Calculated properties

| compound | symmetry | system | theory | mean Ga–neighbor distance (8 nearest neighbors) [angstrom] |
|---|---|---|---|---|
| Ni3HgAlGa | Pmmm | 1 + 1 superlattice | DFT (r2SCAN) | 2.470 |